Simulation summary

PBEsol+SOC run on KSrBr₃ (space group R3̄, #148), Se substitutional on Br (Se_Br), 4.17% Se finished: total spin magnetic moment of the cell = 0.960 Bohr magnetons, maximum atom-resolved spin moment = 0.464 Bohr magnetons, largest absolute orbital contribution to an atom's magnetic moment = 0.087 Bohr magnetons
evGW@r2SCAN run on Ga₂Si₂O₇ (space group P2₁/c, #14), Pb substitutional on Ga (Pb_Ga), 1 in 8 finished: computed maximum gap around the Fermi energy = 2.788 eV, computed highest occupied to lowest unoccupied eigenvalue gap = 2.699 eV